Computed values

rev-vdW-DF2 gives Si3H8* dissociation to SiH3SiH2SiH2* + H* on the Si-terminated (011) surface of MnP-type RhSi, axes ordered b < a < c, with a precoverage of 12.6 Si per nm² (1.58 nm² cell) (remark: the search may have missed a lower arrangement of the layer) a r(Si···H) of the scissile bond in the transition structure of 1.68 Å, a ν‡ (magnitude of the imaginary frequency, fixed slab) of 218 cm-1, a net Bader charge of the adsorbate at the transition state of -0.22 e and a ZPE(TS) − ZPE(reactant state) of -0.07 eV.